r²SCAN+rVV10 predicts that a supported Cu_6 cluster on bare IrO2(110) (lowest in energy among the flat-lying isomers) (remark: the thin slab distorts) has a minimum Cu-Cu interatomic distance in the cluster of 2.40 Å, a min. distance to a surface oxygen atom of 1.94 Å, a q_B(cluster) of 2.34 e, a net spin magnetisation of the cluster by Hirshfeld partitioning of 0.0 Bohr magnetons and a cluster–support adhesion energy, E_adh (gas-phase cluster fixed in the adsorbed geometry as reference, positive for binding) of 14.42 eV.